Computed values

Calculations on Ag4O4STe (P2_13) (at 20 gigapascals) with r²SCAN yield a mean atomic volume of 14 A^3/atom.
With r²SCAN, we obtain for Sm2ZnSi (P4/mmm) a mean atomic volume of 24 A^3/atom.
With GGA-PBE, we obtain for B2C2V5 (P6_3/mmc) a mean atomic volume of 10 A^3/atom.
With GGA-PBEsol, we obtain for CMg2NTi4 (P-3m1) (under uniaxial strain of -2% in the [0001] direction) a mean atomic volume of 15 A^3/atom.
With r²SCAN, we obtain for MgSr2Te3 (P-3m1) (P-3m1 atomic arrangement with 33% mixed pairs) a mean atomic volume of 34 A^3/atom.
Calculations on Au5NiAs (P4/mmm) with vdW-DF3-opt1 yield a mean atomic volume of 17 A^3/atom.
With GGA-PBEsol, we obtain for CaInSn (P6_3/mmc) (at 1.5 gigapascals) a mean atomic volume of 25 A^3/atom.
Calculations on CdHg3P8Pb2Si2 (C2) with r²SCAN yield a mean atomic volume of 24 A^3/atom.